Simulation summary

PBEsol+D3 predicts that Ba2Sn3O8 (space group C2/m, monoclinic) has a V/N of 16 Å3/atom.

DFT-r2SCAN gives Cd substituting for Bi in Sc4GeCBi (space group P21/m) (1 in 4) an a of 6.237 Å, a b of 6.246 Å, a lattice constant c of 7.935 Å, an average distance from the dopant site to its 9 nearest neighbors of 3.006 Å and a relative change in volume per atom of -0.517 %.

DFT-HSE06 predicts that Al4PAsSb2 (space group P3m1) has an a of 4.141 Å, a lattice constant c of 13.66 Å, a D_calc of 3.744 g cm⁻³, a mean nearest-neighbor separation of 2.498 Å and a shortest interatomic distance of 2.386 Å.

DFT-r2SCAN predicts that ScRh2Sn (space group P4/mmm, tetragonal) has a V/N of 16 Å3/atom.

Stillinger-Weber (force field) gives Zn3Cd5SeTe7 (space group Pmm2) a Voigt–Reuss–Hill shear modulus of 21.57 GPa, an E_Hill of 56.39 GPa, a maximum phonon frequency at Γ (simulation cell) of 285.0 cm-1, a mixing energy relative to Zn8SeTe7 and Cd8SeTe7 in the Pmm2 structure of 11.50 meV/atom, a Voigt-Reuss-Hill Poisson ratio ν_VRH of 0.307 and a vL (polycrystal) of 3.655 km s⁻¹.

DFT-r2SCAN gives a neutral Sn-on-Te antisite in Ag2ZnSnS2Te2 (space group Fmm2) (32-atom cell, from the pure elements) an E_f of 0.5 eV.

DFT-PBEsol predicts that the Tl_Zn defect (site 2 of 2) in zinc diarsenide (ZnAs2) (space group P2_1/c, monoclinic) (Tl doping level: 12.5%) has a theoretical E_gap (HOMO-LUMO) of 0.000 eV.

r2SCAN+D3(BJ) predicts that Sn3S4Te2 (space group C2/m, monoclinic) has a formation energy from the elements of -0.4 eV atom⁻¹.

DFT-r2SCAN gives the Rh4PtGa5 (110) surface (space group P4/mmm, tetragonal) (4.1 Å thick) a γ_surf of 1.5 J/m2.

GAM predicts that Ag3GeS4 (space group Pmn2_1, orthorhombic) (remark: doubtful: it includes the strain energy of another functional's geometry) has a formation energy from the elements of -0.1 eV atom⁻¹.

DFT-r2SCAN gives KVCl6 (space group F-43m, cubic) a V/N of 28 Å3/atom.

DFT-HSE06 predicts that the HfV2O6 (110) surface (space group C2/m, monoclinic) (9.7 Å thick) has a γ_surf of 0.9 J/m2.

DFT-HSE06 predicts that V substituting for Ti (site 1 of 3) in Ti5Sn2 (space group C2/m) (1 in 20) (remark: doubtful) has a substitution energy of -1.5 eV.

DFT-HSE06 predicts that the (101) surface of MgZr3Co2 (space group P4/mmm) (5.9 Å film) (remark: doubtful) has an E_vac − EF of 3.7 eV.

r2SCAN+SOC predicts that the Vac_Hf^× defect (site 4 of 4) in Hf4NbC2N3 (space group Cm, monoclinic) (30-atom cell, chemical potentials of the pure elements) (remark: doubtful: it includes the strain energy of another functional's geometry) has an E_f of 3.6 eV.

r2SCAN+D3(BJ)-ATM predicts that MgV2ZrO6 (space group R3, rhombohedral) has a theoretical widest band gap in the vicinity of the Fermi level of 0.276 eV and a theoretical E_gap (HOMO-LUMO) of 0.000 eV.